DFT results

formula; space group; theory; mean atomic volume [A^3/atom]
intermetallic Sr₄LaZn₅; No. 123; r2SCAN; 28.7
intermetallic Ca₂Ni₃Sn; No. 166; r2SCAN; 17.6